Computed values

We ran SevenNet-l3i5 (machine-learned potential) on Sr3CaSn2O8 (strontium calcium tin oxide) (Amm2) and found that its energy of formation is -2.36 eV/atom.
When intermetallic RhPd (P-3m1) is calculated with DFT (r2SCAN), the energy of formation is 0.08 eV/atom.
When intermetallic Nb3V3CoRh (R3) is calculated with DFT (PBEsol), the energy of formation is -0.18 eV/atom.
We ran PET-OMat-S (machine-learned potential) on TaRuRhGe (tantalum ruthenium rhodium germanide) (I-4m2) and found that its energy of formation is -0.42 eV/atom.
When Be4Zn3CdS2Te6 (Fmm2) is calculated with DFT (r2SCAN), the energy of formation is -0.56 eV/atom.
When Zn4SSePoTe (I-4) is calculated with DFT (PBEsol), the energy of formation is -0.45 eV/atom.
We ran DFT-LDA on Sc2Pt10SbAs (I4/mmm) (remark: doubtful: it includes the strain energy of another functional's geometry) and found that its energy of formation is -0.73 eV/atom.
When Li2HgSnS3Te (Cm) is calculated with SG4, the energy of formation is -0.61 eV/atom.